Simulation summary

GeSiTa in #22 by MS2 (remark: doubtful: it includes the strain energy of another functional's geometry) -> E_f -0.3 eV/atom
ordered Cd0.25Zn0.75S in #160 by TPSS (remark: doubtful: it includes the strain energy of another functional's geometry) -> E_f -0.7 eV/atom
Ac3Si in P63/mmc by LAK (remark: doubtful: it includes the strain energy of another functional's geometry) -> E_f 0.0 eV/atom
Ge2Ni2Pt4Si in #38 by PET-OMat-S (machine-learned potential) -> E_f -0.4 eV/atom
B2 PtTi in #221 by PET-OMAD-S (machine-learned potential) -> E_f -0.8 eV/atom
PbSiAs2 in P3m1 by PBE (remark: doubtful: it includes the strain energy of another functional's geometry) -> E_f 0.3 eV/atom
BiO4Ta in #141 by PBEsol -> E_f -2.1 eV/atom
Hf4MoSi6Ta5 in #143 by LDA (remark: doubtful: it includes the strain energy of another functional's geometry) -> E_f -0.6 eV/atom
MgCuO2 in I41/amd by SCAN (remark: doubtful: it includes the strain energy of another functional's geometry) -> E_f -1.9 eV/atom
BaSrPb2O6 in P4/mmm by SevenNet-0 (machine-learned potential) -> E_f -1.7 eV/atom
Al6CoNiRu in #164, P-3m1 atomic arrangement with 0% mixed pairs by PBEsol -> E_f -0.3 eV/atom
ordered Al0.75In0.25N in #221 by PET-MAD-S 1.6 (machine-learned potential) -> E_f -0.9 eV/atom